DFT results

SiO2 on 4H-SiC(11-20), C atom (bonded to 3 Si at 1.82 to 1.83 Å; 1.7 Å from the defect's centre; 0.9 Å into the 4H-SiC from the interface) at an O vacancy (charge +1; spin moment 1 μB; 0.6 Å into the amorphous SiO2 from the interface) in a stack by HSE06 (remark: one small model of the interface) => net charge on C from ground-state IAO population analysis -0.87 e